Computed values

## monoclinic Cd$_{2}$BaCs$_{2}$Se$_{4}$ (C2/m, No. 12)
DFT (r2SCAN) results
remark: doubtful
hole mass (harmonic mean over directions): 1.119 m_e

## tetragonal GaFeCr$_{2}$N (P4/mmm, No. 123), -1.2% biaxial strain parallel to (001)
MACE-MPA-0 (machine-learned potential) results
energy relative to the unstrained cell: 3.045 meV/atom
mean in-plane stress, positive in tension: -3.824 GPa